Simulation summary

ordered Sr0.5Ca0.5S (R-3m, #166), hole-type charge carriers by r²SCAN + spin-orbit coupling -> thermoelectric power at 300 K and a carrier density of 1e+18 cm⁻³ 532 uV/K, thermoelectric power at 300 K and a carrier density of 1e+19 cm⁻³ 337 uV/K, thermoelectric power at 300 K and a carrier density of 1e+20 cm⁻³ 164 uV/K, thermoelectric power at 300 K and a carrier density of 1e+21 cm⁻³ 62 uV/K
Sc2Se4Zn (Fd-3m, #227), negative charge carriers (e⁻) by r²SCAN + spin-orbit coupling (remark: The undoped crystal's own electrons and holes change the coefficient by 10 μV/K or more up to 10¹⁸ per cm³ at 600 K and up to 10¹⁹ at 900 K, and the second set's often at heavier doping and lower temperature too. Those values hang on the gap, and on giving electrons and holes the same relaxation time. r2SCAN usually makes a gap too narrow. HSE06 gives these bands a gap of 0.85 eV) -> maximum PF/τ at 300 K 1.9 ×10¹⁰ W/(m K² s), maximum PF/τ at 600 K 5.2 ×10¹⁰ W/(m K² s), maximum PF/τ at 900 K 9.5 ×10¹⁰ W/(m K² s)
LaSi3N5 (P212121) by r²SCAN -> pressure coefficient of the highest-frequency mode 5.7 cm-1/GPa, mode gamma of the highest-energy phonon 0.82, γ_min for phonon modes with ω ≥ 50 cm-1 0.16, bulk modulus 174 GPa
Cd2BeO3 (Cmc21) by r²SCAN -> frequency of the highest phonon mode 823 cm⁻¹, highest zone-centre LO frequency 823 cm⁻¹, average phonon frequency ⟨ω⟩ 361 cm⁻¹, first-moment Debye temperature 693 K, max. phononic bandgap width 54 cm⁻¹, zero-point energy 67.2 meV per atom
ordered Sc2Se0.5S2.5 (C2/m, #12), at 300 kelvin by r²SCAN -> phononic part of the thermal conductivity 5.2 W/m·K, phonon thermal conductivity of the isotopically pure crystal 5.3 W/m·K, κL at 100 nm grain size 3.6 W/m·K, lattice thermal diffusivity 3.1 mm²/s, volumetric heat capacity at constant volume 1.70 MJ/(m³ K), anharmonic phonon linewidth as a percentage of phonon frequency (weighted by heat capacity) 1.4
delafossite CuFeO2, at 300 kelvin by r²SCAN+U -> ω at 50% κph accumulation (100 nm grains) 123 cm⁻¹, ω at 90% κph accumulation (100 nm grains) 262 cm⁻¹
CrVMo2O6 (R3), at 300 K by r²SCAN+U -> 50% thermal conductivity accumulation frequency 82 cm⁻¹, 90% thermal conductivity accumulation frequency 212 cm⁻¹
LiPN2 (I-42d), at 300 K by r²SCAN -> 50% thermal conductivity accumulation frequency 147 cm⁻¹, 90% thermal conductivity accumulation frequency 300 cm⁻¹
CrO6PtSb (P4_2nm, #102) by r²SCAN+U and PBEsol+U -> highest infrared-active longitudinal optical mode frequency 788 cm⁻¹
F6PtSn (C2/m, #12) by r²SCAN+rVV10 -> vibrational free energy at 50 K 53 meV per atom, vibrational free energy at 100 K 50 meV per atom, vibrational free energy at 200 K 35 meV per atom, vibrational free energy at 298 K 12 meV per atom, vibrational free energy at 600 K -98 meV per atom, vibrational free energy at 1000 K -300 meV per atom
In2Se3 (Imm2, #44) by r²SCAN+rVV10 -> centroid of the In-projected phonon DOS 123 cm⁻¹, centroid of the Se-projected phonon DOS 140 cm⁻¹
Ba2S3 (I41md) by r²SCAN -> NLO coefficient d_powder 10.4 pm/V, maximum SHG coefficient d for parallel pump and harmonic polarizations 22.4 pm/V, Miller's rule coefficient Δ 0.176 pm/V
AgIn4MnS8 (R3m, #160) by r²SCAN -> vibrational free energy at 50 K 34 meV per atom, vibrational free energy at 100 K 30 meV per atom, vibrational free energy at 200 K 11 meV per atom, vibrational free energy at 298 K -19 meV per atom, vibrational free energy at 600 K -151 meV per atom, vibrational free energy at 1000 K -385 meV per atom
Ag2PdSnF8 (P-1), holes by r²SCAN + spin-orbit coupling (remark: The undoped crystal's own electrons and holes change the coefficient by 10 μV/K or more up to 10¹⁸ per cm³ at 900 K, and the second set's often at heavier doping and lower temperature too. Those values hang on the gap, and on giving electrons and holes the same relaxation time. r2SCAN usually makes a gap too narrow. HSE06 gives these bands a gap of 2.94 eV; The holes are so heavy that they may hop rather than move in bands, which the calculation assumes) -> maximum PF/τ at 300 K 17 ×10¹⁰ W/(m K² s), maximum PF/τ at 600 K 21 ×10¹⁰ W/(m K² s), maximum PF/τ at 900 K 20 ×10¹⁰ W/(m K² s)
CsO4Tc (Pnma, #62) by r²SCAN -> centroid of the Cs-projected phonon DOS 56 cm⁻¹, centroid of the Tc-projected phonon DOS 288 cm⁻¹, centroid of the O-projected phonon DOS 417 cm⁻¹
Ag5O4PSe (P4/nmm, #129) by r²SCAN -> rms vibrational amplitude of silver along a single axis at T = 298 K 0.134 Å, rms vibrational amplitude of phosphorus along a single axis at T = 298 K 0.091 Å, rms vibrational amplitude of oxygen along a single axis at T = 298 K 0.111 Å, rms vibrational amplitude of selenium along a single axis at T = 298 K 0.107 Å